Calculations on a neutral boron interstitial (B_i) in hexagonal Pd7B3 (space group P63mc, hexagonal) (40-atom cell) with r²SCAN yield a maximum atomic displacement in the host lattice of 0.085 Å.